[AM05] Fe2PdTi3, slab model of the (110) surface, about 8 Å thick (on the ordered crystal's own axes), with Co for the outermost Fe: density of states within about 0.2 eV of the Fermi energy = 0.821 states/eV per atom
[r²SCAN] CoInSc3 (P6_3/mmc, hexagonal): density of states within about 0.4 eV of the Fermi energy = 0.783 states/eV per atom
[r2SCAN+rVV10] HfMgNi4 (F-43m, cubic), point defect H_i[0], 24-atom cell, from the pure elements: formation enthalpy = 0.29 eV
[HSE] MgMn2SnO6 (R3), F substituting for O (site 1 of 2), 1 in 24: calculated widest gap in the density of states around EF = 2.093 eV, calculated E_LUMO − E_HOMO = 2.093 eV, total spin magnetic moment of the cell = 33 μB, largest atomic spin magnetic moment = 4.332 μB
[HSE] CN4Si2 (Pc, monoclinic), silicon-site vanadium, 1 in 8 (remark: doubtful: two programs disagree under PBEsol): largest atomic spin magnetic moment = 0.968 μB
[MACE-MPA-0 (machine-learned potential)] ReSe4Zr (C2/m, monoclinic), isolated sheet, 1 layer (remark: doubtful: it includes the strain energy of another functional's geometry): enthalpy of formation = -0.72 eV/atom
[r²SCAN] CrRh8 (I4/mmm): density of states within about 0.4 eV of the Fermi energy = 1.038 states/eV per atom
[r²SCAN] PdF4 (I41md), Ag substituting for Pd, 1 in 8: energy of substitution = 2.38 eV